Calculated properties

ordered CdSe0.5S0.5 (No. 115) was studied in PET-MAD-S 1.6 (machine-learned potential), where its G_VRH equals 14.97 GPa, its modulus of elasticity (Hill average) equals 41.14 GPa, its enthalpy of mixing ΔH_mix from the F-43m end members CdSe and CdS equals 4.526 meV/atom, its VRH Poisson's ratio equals 0.374, its longitudinal sound speed in the polycrystalline material equals 3.796 km/s and its aggregate shear-wave velocity VS equals 1.704 km/s.
Hf4AuZn (100) (No. 12) (thickness t = 22.7 Å) was studied in GGA-PBEsol, where its electron work function equals 4.11 eV.
AlInO3 (No. 161) was studied in GGA-PBE, where its calculated widest gap in the density of states around EF equals 2.279 eV and its calculated electronic gap between occupied and empty levels equals 2.279 eV.
ScInGaN3 (11-20) (No. 156) (thickness t = 9.5 Å) was studied in RPBE (remark: doubtful: it includes the strain energy of another functional's geometry), where its surface energy equals 1.66 J m-2.
KInTe2 (101) (No. 140) (thickness t = 8.5 Å) was studied in GGA-PBE, where its mean nearest-neighbour (NN) spacing equals 2.966 Å, its distance between the top and bottom atomic planes of the slab equals 6.928 Å and its min. internuclear distance equals 2.652 Å.
Within PET-OMAD-S+D3(BJ) (machine-learned potential), LiGaCl4 (No. 12) is found to have an average volume per atom of 19.8 A^3/atom.
Ta3Nb3C4N2 (No. 6) was studied in TPSS, where its near-Fermi-level density of states (DOS, window half-width ≈ 0.4 eV) equals 0.427 states/eV per atom.
S substituting for Se (site 1 of 4) in WMoSe2Te2 (P3m1) (1 in 12) was studied in rVV10, where its ΔE_sub equals -0.54 eV.